Compound	Symmetry	Case	Functional	Remark	Result
Y2AuMg	Fm-3m	on the lattice of Y2AuZn	rev-vdW-DF2	-	density of states within about 0.2 eV of the Fermi level 0.867 states/eV per atom; mean Fermi velocity 3.299 10⁵ m/s
tetragonal Co₄FeRe₅	P4/mmm	-	rev-vdW-DF2+SOC	doubtful	density of states within about 0.2 eV of the Fermi level 1.370 states/eV per atom; largest spin moment on one atom 1.637 μB; largest orbital moment on one atom, in size 0.134 μB
orthorhombic AuCo₂Sn₂	Pmma	-	TM	-	density of states within about 0.2 eV of the Fermi level 0.529 states/eV per atom; spin polarisation near the Fermi level -9.24 %; largest spin moment on one atom 0.725 μB
ScHfNi4Al2	P-6m2	-	TM	-	density of states within about 0.2 eV of the Fermi level 0.736 states/eV per atom
Ti4Ge2SnPb	P2/m	-	MS0	-	density of states within about 0.2 eV of the Fermi level 0.441 states/eV per atom
γ-CuTi	-	-	PBEsol	-	density of states within about 0.2 eV of the Fermi level 0.603 states/eV per atom; mean Fermi velocity 3.927 10⁵ m/s
tetragonal C₂Mn₂Y	I4/mmm	-	PBEsol	-	density of states within about 0.2 eV of the Fermi level 0.821 states/eV per atom; spin polarisation near the Fermi level 3.95 %; largest spin moment on one atom 0.521 μB; magnetocrystalline anisotropy (positive for an easy axis) 0.020 meV/atom; magnetocrystalline anisotropy per volume (positive for an easy axis) 0.278 MJ/m³; orbital moment of the most magnetic element 0.006 μB
orthorhombic chromium monocarbide (CrC)	Cmcm	-	r2SCAN-L	-	density of states within about 0.2 eV of the Fermi level 0.591 states/eV per atom; mean Fermi velocity 3.543 10⁵ m/s